[DFT (r2SCAN)] InGaZnO4 with an amorphous structure, O atom (bonded to 2 In and 2 Ga; to 1 In and 2 Ga without the defect; 3.77 Å from the defect) at interstitial H (charge -1; as H on metal; nearest metals Zn at 1.6 Å, Zn at 1.7 Å, In at 3.2 Å, In at 3.2 Å and Ga at 3.3 Å) (remark: such values missed their lab check; a learned potential made the glass; usually not the lowest form at this charge): quadrupole coupling C_Q of ¹⁷O = -2.44 MHz, field-gradient asymmetry η = 0.63